Simulation summary

V_O with 2 N substituted for 2 adjacent O near the amorphous SiO2/amorphous InGaZnO4 interface (model 2), within non-crystalline InGaZnO4, 0.5 Å from interface no. 2
functional: TASK
remark: one site in one model; the glass itself may hold the carrier; involves a charge at which two N have bonded as N2 or its anion; the defect moves or rebonds away from this site; a nearby site is lower; a lower state of another sort isn't counted; includes a wider rearrangement of the stack; an unsure charge correction; the same calculation in HSE06 missed its lab check
E_t − E_v (+5/+3), a-InGaZnO4: 0.43 eV

substitutional copper (Cu_Ga) with additional hydrogen near the a-Al2O3/a-InGaZnO4 heterointerface, within non-crystalline InGaZnO4, 1.9 Å from interface no. 1
functional: TASK
remark: one site in one model; one charge is only metastable; the glass itself may hold the carrier; includes a wider rearrangement of the stack; involves a charge at which the stack's own anions bond to each other; not checked against measurements
E_t − E_v (+3/0), a-InGaZnO4: -0.18 eV